Computed values

With LAK on r²SCAN geometries, we obtain for an In atom (with a share of the trapped electrons; neighbours O at 2.10, 2.24, 2.26 and 2.38 Å; nearest metal In at 2.95 Å; 2.73 Å from the defect) at an O vacancy holding one H (charge -1; as H on metal; the missing O was bonded to 2 In and 1 Ga; nearest metals Ga at 1.6 Å, In at 2.1 Å, In at 2.7 Å, Ga at 3.5 Å and Ga at 3.6 Å) in amorphous InGaZnO4 (cooled at 270 K/ps) (remark: such values missed their lab check, which had only other elements; a learned potential made the glass; it may ionize in a larger cell; metals trap two of the electrons, and in HSE06 such forms are almost never as stable as charge +1) a ¹¹⁵In C_Q of -194 MHz and a quadrupolar asymmetry of 0.50.